Calculated properties

formula	symmetry	system	theory	calculated Kane energy at the minimum direct band gap [eV]
orthorhombic barium selenide (BaSe)	Cmcm	gap: G0W0, wavelength: 589, thickness: 500	r2SCAN+rVV10	0.00
cubic VScBa2O6	Fm-3m	gap: HSE06, wavelength: 589, thickness: 500	r2SCAN+rVV10	0.00
triclinic AlBi2Te2Br5	P-1	gap: HSE06, wavelength: 589, thickness: 500	r2SCAN+D4	0.62
monoclinic AuCuK2Br6	P21/c	gap: HSE06, wavelength: 1550, thickness: 500	r2SCAN+rVV10	1.20
triclinic Mn2Li3O5	P-1	gap: HSE06, wavelength: 589, thickness: 500	r2SCAN+U	0.03
BiTeI	P3m1	gap: HSE06, wavelength: 589, thickness: 500	r2SCAN+D4	0.77
wurtzite MgS	P63mc	gap: HSE06, wavelength: 589, thickness: 500	r2SCAN	3.94
tetragonal Cu2LaBS4	I-42m	gap: HSE06, wavelength: 589, thickness: 500	r2SCAN	0.00
orthorhombic AcTeBr	Pnma	gap: HSE06, wavelength: 589, thickness: 500	r2SCAN+D4	0.00
rhombohedral zinc phosphorus triselenide (Zn2P2Se6)	R-3	gap: HSE06, wavelength: 589, thickness: 500	r2SCAN+rVV10	0.00
triclinic CoCsCl4	P-1	gap: G0W0, wavelength: 589, thickness: 500	r2SCAN+rVV10	0.05
tetragonal SnCs2I2Br4	I4/mmm	gap: G0W0, wavelength: 450, thickness: 500	r2SCAN+rVV10	0.00